Calculated properties

r2SCAN+rVV10 and r2SCAN gives monoclinic Sn2SeS3 (Pm) an elastic constant (C46) of -0.9 GPa.

r²SCAN gives BaCu2P2S6 (P-1) a highest polar longitudinal frequency of 589 cm-1.

r²SCAN gives the Ru 3d photoelectron line of tetragonal Al3Ru2 (I4/mmm) (reference: ruthenium, in space group 194) a binding energy from the Fermi level of 279.15 eV, a binding energy shift of -0.85 eV, an initial state part of the shift of -1.22 eV and a screening part of the shift of 0.38 eV.

r²SCAN predicts that LiSrPO4 (P61) has an electron Frohlich coupling of 3.20, an electron polaron binding of 178 meV, an electron polaron mass of 1.1 m_e and a mean longitudinal polar phonon of 53 meV.

r²SCAN predicts that orthorhombic Sc5As4Te (Immm) has a rms displacement at 298 K (Sc, a) of 0.083 Å, a rms displacement at 298 K (Sc, b) of 0.086 Å, a rms displacement at 298 K (Sc, c) of 0.083 Å, a rms displacement at 298 K (As, a) of 0.073 Å, a rms displacement at 298 K (As, b) of 0.077 Å and a rms displacement at 298 K (As, c) of 0.074 Å.

HSE06+SOC predicts that conduction electrons in orthorhombic Ca5As4 (Cmce) has a Seebeck coefficient at 900 K (doping 1e+18 per cm³) of -221 μV/K, a Seebeck coefficient at 900 K (doping 1e+19 per cm³) of -527 μV/K, a Seebeck coefficient at 900 K (doping 1e+20 per cm³) of -373 μV/K and a Seebeck coefficient at 900 K (doping 1e+21 per cm³) of -169 μV/K.

r2SCAN+U+rVV10 and HSE06 gives NH4VO(PO4)·H2O (P21) (remark: signs depend on the cell's orientation) a piezoelectric stress coefficient (e14) of 0.04 C/m², a piezoelectric stress coefficient (e16) of 0.29 C/m², a piezoelectric stress coefficient (e21) of 0.28 C/m², a piezoelectric stress coefficient (e22) of 0.22 C/m², a piezoelectric stress coefficient (e23) of 0.06 C/m² and a piezoelectric stress coefficient (e25) of -0.02 C/m².

r²SCAN gives Ba3AlN3 (P63/m) a vibrational free energy (50 K) of 46 meV/atom, a vibrational free energy (100 K) of 42 meV/atom, a vibrational free energy (200 K) of 24 meV/atom, a vibrational free energy (298 K) of -4 meV/atom, a vibrational free energy (600 K) of -127 meV/atom and a vibrational free energy (1000 K) of -348 meV/atom.

r²SCAN predicts that rhombohedral In2C3N6 (R-3c) has a static dielectric constant of 8.9.

r²SCAN predicts that monoclinic PtAg3F7 (Cm) has an elastic constant (C44) of 11.1 GPa, an elastic constant (C55) of 17.2 GPa, an elastic constant (C66) of 12.9 GPa, an elastic constant (C15) of 10.3 GPa, an elastic constant (C25) of -5.3 GPa and an elastic constant (C35) of -1.2 GPa.

r²SCAN predicts that KCa12Si4O18(SO4)2F (R-3m) has a vibrational free energy (50 K) of 77 meV/atom, a vibrational free energy (100 K) of 75 meV/atom, a vibrational free energy (200 K) of 67 meV/atom, a vibrational free energy (298 K) of 51 meV/atom, a vibrational free energy (600 K) of -31 meV/atom and a vibrational free energy (1000 K) of -194 meV/atom.

r2SCAN+rVV10 and r2SCAN predicts that monoclinic Zn2CdTe3 (Cc) (remark: signs depend on the cell's orientation) has a piezoelectric stress coefficient (e31) of 0.00 C/m², a piezoelectric stress coefficient (e32) of 0.01 C/m², a piezoelectric stress coefficient (e33) of 0.01 C/m² and a piezoelectric stress coefficient (e35) of 0.00 C/m².

r²SCAN predicts that rhombohedral WCa2SrO6 (R3) (at 600 K) has a lattice thermal conductivity (a) of 2.1 W/(m K), a lattice thermal conductivity (b) of 2.1 W/(m K) and a lattice thermal conductivity (c) of 1.9 W/(m K).

r2SCAN+U and HSE06 predicts that FeTaO4 (P2/c) has a strongest infrared line of 452 cm-1, a strongest infrared line's intensity of 1561 km/mol, a total infrared intensity of 8401 km/mol and a highest polar longitudinal frequency of 828 cm-1.

r2SCAN+rVV10 and r2SCAN predicts that MgBeTe2 (I-42d) (remark: signs depend on the cell's orientation) has a piezoelectric strain coefficient (d14) of 0.5 pC/N and a piezoelectric strain coefficient (d36) of 2.8 pC/N.

r2SCAN+U predicts that rhombohedral BaMnB2O6 (R-3) (at 300 K) has a cubic forces at classical thermal displacements percent of harmonic of 14, a four phonon percent of heat carrying phonons scattering of 10 and a tunnelling percent of conductivity of 4.